Compound	Symmetry	Functional	Magnetic moment per atom [μB/atom]
Rb2SrCr3H12	R-3m	r2SCAN meta-GGA	0.0
Mg14ZnMnO16	Pmmm	r²SCAN+U	0.0
Fe3NiSb4	P2/m	r2SCAN meta-GGA	0.0
AlMo4S8	R3m	r2SCAN meta-GGA	0.1
V3W3Al2	R32	r2SCAN meta-GGA	0.1
Cs3Bi2NpSe6	C2/m	r²SCAN+rVV10	0.0
Zr2Fe2GeSiC	Cm	r2SCAN meta-GGA	0.0
ThPaO4	R-3m	r2SCAN meta-GGA	0.2
Sr3TcO6	P2_1/c	r2SCAN meta-GGA	0.1
CoMn3N4	I-42m	r2SCAN meta-GGA	1.0
Na4MnNp3N8	P-1	r2SCAN meta-GGA	0.4
Rb3AmV2O8	P-3m1	r2SCAN meta-GGA	0.4